Computed values

## bare TiN(100), bis(ethylcyclopentadienyl)ruthenium adsorbed on a full inhibitor layer of benzaldehyde (bound by benzaldehyde → benzaldehyde*; 2.2 per nm²), less one molecule per cell,, 1.78 nm² cell
rev-vdW-DF2//r²SCAN+rVV10 results
remark: not checked against measurements
molecular adsorption energy (negative if bound): -1.36 eV